First-principles data

α-Al2O3, substitutional Ta impurity at the Al site, N↑ − N↓ equivalent to 3 μB at q = -1 and 2 μB at q = -2
functional: hybrid DFT (HSE06)
remark: from an extrapolated curve; such values missed their lab check
Franck–Condon relaxation energy in charge state -2 after a vertical transition from charge state -1: 2.79 eV

decomposition of SiH3CH3* to SiH2CH3* + H* over silicon-terminated tetragonal WSi2(112) with preadsorbed oxygen (12.9 atoms/nm²), surface cell area 1.24 nm²
functional: r2SCAN+rVV10//rev-vdW-DF2
remark: the same calculation in rev-vdW-DF2 missed its lab check on clean surfaces' barriers; the surface itself rearranges; may include a further rebuilding of the surface; it binds differently on the clean surface
transition-state destabilization relative to the clean surface, both energies referenced to the gas (positive = less stable): 0.69 eV

interstitial H near the interface of HfO2 on Si(001), 0.2 Å into the Si from interface 1, the upper (001) face of Si against HfO2, bonded to 1 O at charge +1, bonded to 2 Hf at charge -1
functional: hybrid DFT (HSE06)
remark: one site in one model; its depth differs with its charge
net spin magnetic moment in charge state -1: 0.00 μ_B
length of the shortest bond formed by the H atom, with Hf, charge state -1: 2.018 angstrom
IAO charge of the H atom, charge state -1: -0.33 e

TiSi2 in Fddd, Ta hopping between interstitial positions, cell setting with a < b < c
functional: PBEsol on r2SCAN geometries
remark: not checked against measurements
relative energy of the true interstitial configuration, referenced to the most stable configuration with the atom on a host site: 0.53 eV

wz-ZnO alloyed with S at an anion fraction of 8.33%, Zn48O44S4 cell at zero stress, uniform ferroelectric switching through the h-BN-like structure
functional: r2SCAN+rVV10
remark: this method missed its lab check; real films switch at far lower fields
intrinsic Ec from the steepest slope of the path (forward): 22.2 MV/cm
ideal coercive field from the steepest point of the switching energy profile, backward: 22.2 MV/cm

one S atom on suspended monolayer hexagonal BN with a tetravacancy of one N and its three bonded neighbours, at the deepest site
functional: HSE06-D3(BJ) on r2SCAN+rVV10 geometries
remark: bonds of the sheet break open
total magnetization: 4 μ_B
calculated HOMO–LUMO gap at the Γ point in a periodic sheet of 68 atoms: 1.44 eV

In-Ga-Zn oxide (amorphous, 3:1:1 metal atomic ratio), Zn atom (bonded to 3 O at 1.89 to 1.96 Å), defect-free, melt-quenched sample 8
functional: LAK on r2SCAN geometries
remark: such values missed their lab check; a learned potential made the glass
zinc-67 quadrupolar coupling C_Q: 49.9 MHz

substrate-free single-layer h-BN, one impact of a neutral 50 eV Ar atom, incident at 30° from the normal, on a line that passes 1.61 Å from B at the top and 0.39 Å from N at the top, slab at 0 K
functional: PBEsol on r2SCAN geometries
remark: not checked against measurements; one trajectory, not a mean
residual energy change ΔE (relaxed slab and departed species at rest minus unperturbed slab and free projectile): 13.11 eV

gaseous RuMe2, name: dimethylruthenium
functional: binary-encounter-Bethe (BEB) theory on G0W0 levels//ωB97X-D3(BJ)
remark: not checked against measurements
maximum of the total ionization cross section σ_ion(E) for electron collisions: 14.9 Å²
electron energy at the ionization cross section maximum: 68 eV

zinc-blende Si0.5Ge0.5, interstitial W atom, an ordered alloy, charge +1, spin 1/2, about C3v symmetry, nucleus: Si with 4 Ge at 2.39 to 2.41 Å, 4.6 Å from the atom with the most spin, mean of 6 alike
functional: r2SCAN on HSE06 geometries
remark: sensitive to the k-mesh; the isotropic part lacks core polarization
²⁹Si isotropic hyperfine coupling constant: 3.11 MHz
²⁹Si anisotropic HFCC A_aniso (A∥ = A_iso + 2A_aniso): 0.29 MHz

NbAl3 in I4/mmm, D0₂₂, (001)[010] shear, other stress components relaxed
functional: DFT (r2SCAN)
stiffness of the softest long-wavelength acoustic mode at a shear strain of 17.5%: 40.3 GPa

layered hexagonal (held flat) AlN with Be on 12.5% of the cation sites and Ti on 12.5% of the cation sites, stress-free, one quasi-random Al36Be6Ti6N48 cell
functional: r2SCAN+rVV10
remark: not checked against measurements
a-axis length: 3.270 angstrom
lattice parameter c: 4.188 angstrom

RhSi in Pnma, substitutional Ti impurity at the Si site
functional: RPBE on r2SCAN geometries
remark: not checked against measurements
dissolution energy of Ti with elemental bulk Ti and Si as reference states: 0.98 eV

bare Al(111), band of the antisymmetric Al-F stretch of F bonded to two Al (one mode per cell) at the reacting site after the step MoF6 → MoF5* + F*, 1.1 nm² cell
functional: DFT (PBEsol)
remark: the product may have lower forms
mean bond length ⟨r⟩ of the stretching bonds: 1.902 angstrom

non-crystalline Al2O3 layer over a non-crystalline In3GaZn2O8 underlayer, Ga atom (bonded to 4 O at 1.85 to 1.92 Å; 2.8 Å from the defect's centre; 1.2 Å into the amorphous In3GaZn2O8 from the interface) at an O vacancy with added H (charge +1; 0.8 Å into the amorphous In3GaZn2O8 from the interface) in a stack
functional: HSE06 ΔSCF
remark: atoms' shifts narrowly missed their lab check; one small model of the interface
Ga 2p XPS peak shift toward higher binding energy from the average position inside the amorphous In3GaZn2O8 before the defect is introduced: 0.83 eV

In-Ga-Zn oxide (amorphous, 5:1:6 metal atomic ratio), O atom (bonded to 1 In and 3 Zn at 1.93 to 2.16 Å) (the lower in coupling of 2 such), defect-free, melt-quenched sample 6
functional: LAK on r2SCAN geometries
remark: such values missed their lab check; a learned potential made the glass
oxygen-17 quadrupolar coupling C_Q: 1.50 MHz

polar tetragonal (P4mm) PbZr0.5Ti0.5O3(001) slab between the (001) faces of two short-circuited vanadium electrodes, 16 cation planes thick, ending in (Zr,Ti)O2 below and PbO above, ordered alloy, bcc V strained to fit the film, single domain, polarized away from the top interface
functional: PBEsol with a finer k-mesh on r2SCAN+rVV10 geometries
remark: the same calculation in HSE06 missed its lab check; the electrode is strained by up to 5.3%; an interface reacted; carriers spilled into the film in r2SCAN+rVV10, so barriers and fields reflect a pinned band edge, not the interface
electron barrier height for polarization directed away from the interface: 1.02 eV
n-type Schottky barrier with polarisation pointing towards the interface: -0.26 eV
hole Schottky barrier height with polarization pointing away from the interface: 1.40 eV
Schottky barrier for holes ΦBp (P toward the contact): 2.68 eV

4H-polytype SiC(0001) with a full layer of H, one on each top Si atom, recoil ejection of C from the surface, 0.98 nm² slab at 0 K, C launched along the outward normal from 2.10 Å below the top atom, 4 bonds to substrate Si
functional: HSE06 on r2SCAN geometries
remark: not checked against measurements
single-point removal energy of neutral C with no geometry optimization: 13.40 eV

H at an O vacancy site in amorphous Ga Sn oxide with Ga and Sn in the atomic ratio 1:1, mean value over the sites
functional: DD-PBE0 + transition-state theory with r2SCAN prefactors
remark: a learned potential made the glass; not checked against measurements
common logarithm of the jump frequency in s⁻¹, lowest-barrier step from H on a metal to a hydroxyl group, charge +1, 100 °C: -1.6
common logarithm of the jump frequency in s⁻¹, lowest-barrier step from H on a metal to a hydroxyl group, charge +1, 250 °C: 2.5
common logarithm of the jump frequency in s⁻¹, lowest-barrier step from H on a metal to a hydroxyl group, charge +1, 400 °C: 4.8

amorphous In-Zn oxide (In:Zn = 2:1), O atom (neighbours Zn at 1.95 Å (which has 4 O), In at 2.10 Å (5 O), In at 2.16 Å (6 O), In at 2.28 Å (6 O)), defect-free, quenched sample 3
functional: LAK ΔSCF on r2SCAN geometries
remark: not checked against measurements; a learned potential made the glass
ΔEB(O 1s) with respect to the pristine-film O average: 0.33 eV

interstitial O near the interface of orthorhombic Hf0.5Zr0.5O2(100) on amorphous Al2O3, 4.1 Å into the amorphous Al2O3 from interface 1, bonded to 3 Al at charge 0, bonded to 3 Al at charge -2
functional: hybrid DFT (HSE06)
remark: one site in one model; the defect moves or rebonds away from this site; this method missed its lab check
defect charge transition energy (0/-2) above the valence band edge of orthorhombic Hf0.5Zr0.5O2: 2.25 eV
EC − ε(0/-2) for orthorhombic Hf0.5Zr0.5O2: 3.31 eV
defect level (0/-2) above EV of a-Al2O3: 1.77 eV
separation between the amorphous Al2O3 conduction-band edge and the 0/-2 trap level, EC − Et: 3.66 eV

gallium zinc oxide (amorphous, 1 Ga per 2 Zn), Ga atom (neighbours O at 1.82, 1.85 and 1.89 Å; H at 1.55 Å; nearest metal Zn at 2.97 Å; 1.55 Å from the defect) at an O vacancy holding two H (charge 0; as two H on metals; the missing O was bonded to 2 Ga and 1 Zn; nearest metals Zn at 1.7 Å, Ga at 2.3 Å, Ga at 2.3 Å, Zn at 3.4 Å and Ga at 3.4 Å)
functional: HSE06 on r2SCAN geometries
remark: such values missed their lab check; a learned potential made the glass
⁷¹Ga quadrupolar coupling constant C_Q: -18.6 MHz
asymmetry parameter of the nuclear quadrupole interaction: 0.68

amorphous InGaZnO4 surface at a coverage of 6.9 OH per nm², N atom (in C6H16HfN2; bonded to 2 C and Hf) of the adsorbed product of the step O-H* + O-Hf(NEtMe)3* → (O)2Hf(NEtMe)2* + HNEtMe (earlier: Hf(NEtMe)4 binds at O-H and loses NEtMe as HNEtMe), 0.86 nm⁻² coverage
functional: PBEsol ΔSCF on r2SCAN+rVV10 geometries
remark: its lab check passed, but had no case like this; one small patch, and a learned potential made the glass; the surface is metastable, as it has a lower form; the product may have lower forms
binding energy Eb of the nitrogen 1s level with respect to the vacuum level of the surface without adsorbates (calibrated to one measured line): 402.96 eV

a bilayer of GaSe-type Ga2SeTe (Te-Ga-Ga-Se from the bottom) on GaSe-type Ga2SeTe (Se-Ga-Ga-Te from the bottom) in AbbA BccB stacking, sites lettered from the bottom, anions in capitals
functional: HSE06 on r2SCAN+rVV10 geometries
remark: not checked against measurements
vacuum-aligned VBM (upper-side vacuum as zero, at 0.19 of the Γ-to-K path): -5.857 eV
layer 1 character of the valence-band maximum (bottom layer = 1): 48 %
layer 2 character of the valence-band maximum (bottom layer = 1): 52 %
energy of the conduction band bottom at the zone centre with the top-side vacuum level set to zero: -3.979 eV
CBM weight on layer 1 from the bottom: 53 %
CBM weight on layer 2 from the bottom: 47 %

isolated (10-10)-oriented La2O3 film with 8 cation layers, taken from the hexagonal P-3m1 structure, Miller indices referred to a 3.9 × 3.9 × 6.1 Å cell, clean surface
functional: r2SCAN+rVV10
remark: not checked against measurements
cation layer 1–2 spacing (numbering from the higher-E_vac side): 3.347 angstrom
cation layer 2–3 spacing (numbering from the higher-E_vac side): 3.439 angstrom
cation layer 3–4 spacing (numbering from the higher-E_vac side): 3.400 angstrom
cation layer 4–5 spacing (numbering from the higher-E_vac side): 3.407 angstrom
cation layer 5–6 spacing (numbering from the higher-E_vac side): 3.400 angstrom
cation layer 6–7 spacing (numbering from the higher-E_vac side): 3.438 angstrom

gaseous InMe2(NMe3), name: dimethyl(trimethylamine)indium
functional: binary-encounter-Bethe (BEB) theory on G0W0 levels//ωB97X-D3(BJ)
remark: not checked against measurements
electron energy at the ionization cross section maximum: 72 eV

clean GaP (110) facet, reaction Mg(C5H5)2(g) → MgC5H5* + C5H5* (dissociative adsorption; MgC5H5 goes to the Ga atom and C5H5 to the P atom) at two top atoms that face each other across a trough (bare Ga and bare P), 1.25 nm² surface cell
functional: RPBE//r2SCAN+rVV10
remark: not checked against measurements
adsorption energy of the reactant before it reacts (negative values mean binding): 0.28 eV
reaction energy from separated reactants to product: 1.60 eV

indium gallium oxide (amorphous, 1 In per 5 Ga), Ga atom (bonded to 5 O; 2.80 Å from the defect) at interstitial H (charge -1; as H on metal; nearest metals Ga at 1.5 Å, Ga at 2.7 Å, Ga at 2.8 Å, Ga at 2.9 Å and Ga at 3.1 Å)
functional: DFT (r2SCAN)
remark: such values missed their lab check; a learned potential made the glass; usually not the lowest form at this charge; the sign means little, as η is near 1
⁷¹Ga quadrupolar coupling constant C_Q: -25.0 MHz
asymmetry parameter of the nuclear quadrupole interaction: 0.91

RhAl in Pm-3m, argon trapped by the aluminum vacancy, Ar with 8 Rh and 6 Al neighbors, including vacancy formation, chemical potentials from gaseous Ar and pure Al
functional: DFT (r2SCAN)
remark: not checked against measurements
solution energy E_sol excluding zero-point energy: 8.37 eV
solution energy E_sol including zero-point energy: 8.42 eV

polar orthorhombic (Pca21) Hf0.5Zr0.5O2 with Sc on 6.25% of the cation sites and H on 3.12% of the anion sites, stress-free, one quasi-random Hf15Zr15Sc2O62H2 cell, lowest unconstrained path found for polarization reversal in 32 formula units
functional: HSE06 on r2SCAN+rVV10 geometries
remark: not checked against measurements
ferroelectric switching energy barrier: 58.9 meV per formula unit

hydroxylated monoclinic HfO2(-111), with 2.3 terminal OH, 2.3 bridging OH and 2.3 H2O per nm², F atom (bonded to Hf of the surface; accepting an H bond from O) of reacted NF3 (split into FNO (with O from the slab, with no bond to the surface) and 2 × F (on Hf)), coverage 0.76 per nm²
functional: r2SCAN on r2SCAN+rVV10 geometries
remark: other products may be lower
Bader effective charge of fluorine in the ground state: -0.77 e
final-state Bader charge of F, including the core-hole charge: 0.00 e
number of electrons gained by the adsorbate on core-hole formation from Bader analysis, which overestimates the charge transfer: 0.27

Si(100)-2×1 fully covered by F-Si-Si-F dimers, one impact of a neutral 25 eV F atom, incident at 0° to the surface normal, trajectory 1.31 Å and 0.63 Å from two Si atoms at 2.5 Å and 3.9 Å below the top respectively, 0 K slab, depth zero at the host's highest atom and increasing inward
functional: r2SCAN molecular dynamics
remark: one trajectory, not a mean
net potential-energy increase ΔEp after 0.6 fs: -0.24 eV
net potential-energy increase ΔEp after 4.5 fs: -0.25 eV
net potential-energy increase ΔEp after 8.4 fs: -0.24 eV
net potential-energy increase ΔEp after 12.4 fs: -0.36 eV
net potential-energy increase ΔEp after 16.3 fs: -0.90 eV
net potential-energy increase ΔEp after 20.1 fs: -1.93 eV